Simulation summary

MgHfSiO5 (space group Cc)
functional: hybrid DFT (HSE06)
theoretical smallest direct gap: 6.242 eV